Computed values

pristine cobalt (0001) substrate, surface Co atom (bonded to H and 9 Co; level with the adsorbate-free surface's top heavy atom; one of 3 alike) beside reacted AlHMe2 (split into CH3Al (on Co), H (on Co) and CH3 (on Co)), surface concentration Γ = 1.19 nm⁻²; PBEsol ΔSCF on r2SCAN+rVV10 geometries (remark: its lab check passed, but had no case like this; its calibration, in a metal, may not carry over; other products may be lower; about the mean of a spin-split line); Co 2p3/2 core-level binding energy (CLBE, Fermi-level reference, aligned to one measured peak): 778.20 eV